First-principles data

According to rev-vdW-DF2, the band of the Si-O stretch of OH bonded to Hf and Si (mixed with the motion of the slab's own bonds; one mode per cell) at the reacting site after the step O-HfCl3* + N2H4 → O-HfCl2(NHNH2)* + HCl (earlier: HfCl4 binds at O-H and loses Cl as HCl) on hydroxylated (101) face of α-cristobalite SiO2 with 4.9 OH nm⁻² present as single silanols (1.6 nm² cell) (remark: the product may have lower forms) has a mean length of the stretching bonds of 1.684 Å.
According to PBEsol, the band of the symmetric N-H stretch of weakly hydrogen-bonded NH2 bonded to Si (2 modes per cell) at the reacting site before the step N-H* + SiMe3Cl → N-SiMe2Cl* + CH4 on β-phase Si3N4 (0001) surface with areal densities of 6.0 NH2/nm² and 6.0 NH/nm² (1.5 nm² cell) has a mean length of the stretching bonds of 1.023 Å.
According to PBEsol, the band of the symmetric C-H stretch of CH2 bonded to C and N (the higher in wavenumber of 2 such; one mode per cell) at the reacting site after the step Hf(NEtMe)4 → Hf(NEtMe)3* + NEtMe* on adsorbate-free Si(100) with tilted dimers in a p(2×2) arrangement (1.2 nm² cell) (remark: the product may have lower forms) has a mean length of the stretching bonds of 1.112 Å.
At the rev-vdW-DF2 level, the band of the Al-O stretch of OH bonded to two Al (the lower in wavenumber of 2 such; 2 modes per cell) at the reacting site after the step O-H* + MoOCl4 → O-MoOCl3* + HCl on surface-hydroxylated α-Al2O3(0001) with bridge-bonded OH at an areal density of 15.3 nm⁻² (1.4 nm² cell) (remark: the product may have lower forms) shows a mean length of the stretching bonds of 1.813 Å.